## Ir (space group Fm-3m), Mn-H pair (Mn on Ir's site and interstitial H), 108-site supercell, 1.76 Å apart, sharing 3 host neighbours, H beside 3 Ir
r2SCAN results
local magnetic moment on Mn: 3.54 Bohr magnetons
local magnetic moment on H: 0.01 Bohr magnetons

## Ta4N5 (space group I4/m, no. 87), manganese hopping between interstitial positions
PBEsol on r2SCAN geometries results
Mn magnetic moment in the lowest-energy configuration: 3.43 Bohr magnetons

## wolfram (space group Pm-3n, no. 223), manganese diffusing by the vacancy mechanism, substituting for W, as a complex with a vacant W site
RPBE on r2SCAN geometries results
magnetic moment of Mn at the transition state: 1.55 Bohr magnetons

## iridium monosilicide (space group Pnma, no. 62), manganese interstitial (Mn_i)
optB86b-vdW on r2SCAN geometries results
local magnetic moment on Mn: 1.55 Bohr magnetons